First-principles data

Task: estimate the DFT (r2SCAN) result for MnFe2SnN (P4/mmm).
Answer: interband imaginary permittivity ε″ at 0.5 eV 35, interband imaginary permittivity ε″ at 0.75 eV 23, interband imaginary permittivity ε″ at 1 eV 23, interband imaginary permittivity ε″ at 1.25 eV 25, interband imaginary permittivity ε″ at 1.5 eV 25 and interband imaginary permittivity ε″ at 2 eV 21

Q: What does DFT (r2SCAN) give for PdCuAuGa (Pmmm)?
A: The Cu quadrupolar coupling constant CQ (absolute value) is 17.2 MHz, the highest ν_NQR(Cu) is 8.64 MHz, the Vzz(Ga) is 1.63 ×10²¹ V/m², the ηQ(Ga) is 0.32, the Ga quadrupolar coupling constant CQ (absolute value) is 6.73 MHz and the highest ν_NQR(Ga) is 3.42 MHz.

Task: estimate the DFT (r2SCAN) result for zirconium oxide (Pca2_1).
Answer: Vzz(Zr) -4.24 ×10²¹ V/m², ηQ(Zr) 0.93, Zr quadrupolar coupling constant CQ (absolute value) 18.1 MHz and highest ν_NQR(Zr) 4.83 MHz

Q: What does DFT (r2SCAN) give for W2Mn4Al3C3 (C2/c)?
A: The size of the spin moment per manganese atom with spin-orbit interaction included is 2.67 μ_B.

Q: What does DFT (r2SCAN) give for ThNbC2 (Pnma)?
A: The ωp is 2.83 eV, the root mean square (RMS) electron velocity on the Fermi surface is 3.90 ×10⁵ m/s, the ρλ is 25.3 ×10⁻¹⁶ Ω m², the smallest principal plasma frequency is 2.29 eV, the highest plasma frequency ωp in any direction is 3.35 eV and the product of bulk resistivity and mean free path (ρ0λ) along the optimal axis is 19.5 ×10⁻¹⁶ Ω m².

Q: What does r2SCAN+rVV10 shifted to the HSE06 gap give for Cs3La2NpSe6 (C2/m)?
A: The static index of refraction (electronic only) is 2.23, the electronic dielectric constant is 4.97, the refractive index n (λ = 589 nm) is 2.42, the Δn (long-wavelength limit) is 0.136, the birefringence value (Δn) at λ = 589 nm is 0.293 and the energy at which direct absorption first reaches 1 per micrometre is 2.23 eV.

Task: estimate the r2SCAN+rVV10 result for RbLi2NbS4 (I-42m).
Answer: average electron effective mass 1.70 m_0

Task: estimate the DFT (r2SCAN) result for ordered Ta0.5Nb0.5Ir3 (P4/mmm).
Answer: density of states at the Fermi energy including spin-orbit interaction 0.29 per eV per atom and cohesive energy with SOC 7.23 eV per atom